At the r2SCAN ΔSCF on r2SCAN+rVV10 geometries level, a surface Mo atom (bonded to 2 O and 10 Mo, and to I of the adsorbate; 1.1 Å below the adsorbate-free surface's top heavy atom) beside intact adsorbed EtI on O-covered Mo(110) (0.50 ML, threefold sites, 2×1) (at a coverage of 0.89/nm²) (remark: its lab check passed, but had no case like this) shows a Mo 3d5/2 binding energy (referenced to the Fermi level, calibrated to one measured line) of 228.32 eV, a Mo 3d5/2 BE shift from the substrate signal of 0.43 eV, a Mo 3d5/2 core-level shift excluding final-state screening, relative to the same line of the substrate of 0.51 eV and a final-state term of ΔEB(Mo 3d5/2) relative to the substrate peak of -0.08 eV.